Calculated properties

r²SCAN predicts that β-Ga<sub>2</sub>O<sub>3</sub>:Y (C2/m) with [Y] = 1.6×10²¹ cm⁻³ (4.17% of the Ga sites) (neutral dopants periodically arranged on C<sub>s</sub> sites with 6-fold oxygen coordination, undoped lattice constants from r2SCAN, SOC omitted) (remark: the same calculation in HSE06 missed its lab check) has a calculated change in E<sub>g</sub> with doping (host-like valence edge to host-like conduction edge) of 0.167 eV.
r²SCAN gives He bound to the Sc vacancy in Al<sub>3</sub>Sc (Pm-3m, no. 221) (He coordinated by 12 Al) a nearest He–Al separation of 2.84 Å and a He offset from the closest perfect-lattice Sc position (a vacancy) of 0.00 Å.
PBEsol on rescaled r2SCAN geometries predicts that C trapped at a vacancy of Co in CoAl (Pm-3m) (remark: not checked against measurements; run without spin, though r2SCAN would give the crystal moments) has a log₁₀ c<sub>v</sub> for 50% C trapping at 100 °C (c<sub>v</sub> in vacancies per host atom) of -5.8, a log₁₀ c<sub>v</sub> for 50% C trapping at 400 °C (c<sub>v</sub> in vacancies per host atom) of -3.6 and a log₁₀ c<sub>v</sub> for 50% C trapping at 800 °C (c<sub>v</sub> in vacancies per host atom) of -2.7.
r²SCAN predicts that a tantalum-on-silicon substitution (TaSi) in zinc-blende Ge<sub>0.5</sub>Si<sub>0.5</sub> (F-43m, no. 216) (remark: this charge state isn't settled) has a net atomic charge of Ta from Bader analysis, defect charge state +1 of 1.19 e.
r2SCAN on HSE06 geometries predicts that Te on Si's site next to a vacancy of Si in diamond cubic Si (Fd-3m) (charge -1, spin 1/2, about Cs symmetry, nucleus: Te with 3 Si at 2.62 to 2.64 Å, part of the defect, 3.32 Å from the atom with the most spin) has a net spin within the atom's Voronoi cell of 0.015 electrons.
harmonic transition-state theory on r2SCAN+rVV10//rev-vdW-DF2 predicts that the bond scission of adsorbed SiF<sub>3</sub>N(CH<sub>3</sub>)<sub>2</sub> that gives N(CH<sub>3</sub>)<sub>2</sub>* and SiF<sub>3</sub>* on the Si-terminated (10-12) surface of TaSi<sub>2</sub> (remark: the same calculation in rev-vdW-DF2 missed its lab check on barriers) has a log10 of the rate constant of the forward reaction in s⁻¹ at 200 °C of 8.2, a log10 of the rate constant of the forward reaction in s⁻¹ at 300 °C of 8.8, a log10 of the rate constant of the forward reaction in s⁻¹ at 400 °C of 9.2, a lg(k<sub>rev</sub>/s⁻¹) at 300 °C, site-normalised, unit coverages of 3.2 and a log10 of the reaction probability per incident gas molecule at 300 °C of -3.5.
scalar-relativistic PBE0 predicts that an isolated pair of neutral Ni and Bi atoms (lowest electronic state found, head-on collision, by centre-of-mass energy) (remark: not checked against measurements; lacks spin-orbit coupling, which matters here) has a turning-point distance for a collision energy of 1 eV of 1.920 Å, a turning-point distance for a collision energy of 3 eV of 1.821 Å, a turning-point distance for a collision energy of 10 eV of 1.631 Å, a turning-point distance for a collision energy of 30 eV of 1.407 Å, a turning-point distance for a collision energy of 100 eV of 1.145 Å and a turning-point distance for a collision energy of 300 eV of 0.908 Å.
HSE06 on r2SCAN+rVV10 geometries gives polar orthorhombic (Pca21) HfO2 with Al on 12.5% of the cation sites, Ti on 6.25% of the cation sites and compensating vacancies on 3.12% of the O sites (stress-free, one quasi-random Hf26Al4Ti2O62 cell) (remark: not checked against measurements; the polar phase is strongly distorted) a calculated band gap (counting any defect levels) of 4.5 eV.
transition-state theory on r2SCAN+rVV10 predicts that HfI4 adsorbed on a full inhibitor layer of 3-hexyne (bound by hexyne → C6H9* + ½ H2; 3.4 per nm²) on bare W(110) (1.48 nm² cell, gas at 10 Pa) (remark: not checked against measurements; with estimated vibrations) has a log10 θ<sub>eq</sub> of the intact molecule at 250 °C, neglecting reactions of -9.1.
transition-state theory on ωB97M-V//r2SCAN+rVV10 predicts that the reaction O-H* + HfI4 → O-HfI3* + HI at a full inhibitor layer of (dimethylamino)trimethylsilane (bound by SiMe3(NMe2) + H* → SiC3H9* + C2H7N; 2.5 per nm²) on a-HfO<sub>2</sub> (6.7 OH/nm²) (1.19 nm² supercell, gas pressure 10 Pa) (remark: not checked against measurements; one patch of a glass that a learned potential made; with estimated vibrations) has a log10 of the net turnover frequency in s⁻¹ at 150 °C, neglecting competing reactions of -4.4, a log10 of the net turnover frequency in s⁻¹ at 250 °C, neglecting competing reactions of -1.9 and a log10 of the net turnover frequency in s⁻¹ at 350 °C, neglecting competing reactions of -1.8.
HSE06 predicts that a tellurium-on-oxygen substitution (TeO) in α-quartz SiO<sub>2</sub> (μ<sub>tot</sub>(q = +2) = 2 μB, μ<sub>tot</sub>(q = +1) = 1 μB, q = +1 in a metastable atomic configuration) (remark: such energies were too low in their lab check) has a vertical photoluminescence energy for electron capture at charge +2 of 4.39 eV, a vertical photoionisation energy for electron release from charge state +1 of 6.62 eV, a vertical emission energy for radiative hole capture at charge state +1 of 1.20 eV and a vertical hole photoionization energy of the defect in charge state +2 of 3.43 eV.
BEEF-vdW on rescaled rev-vdW-DF2 geometries predicts that outward diffusive transport of oxygen at the stepped (211)-oriented Ir surface (O_sub → O_ads between lowest-energy sites, starting depth ≤ 2.15 Å, weakest-bound of 7 adatoms per cell (9.6 nm⁻²), the rest coadsorbed) (remark: not checked against measurements; metastable, as a structure with another adatom moved lies lower; the saddle leads to a state with another adatom moved) has an energy barrier for the entire pathway, neglecting zero-point vibrational energy of 0.04 eV.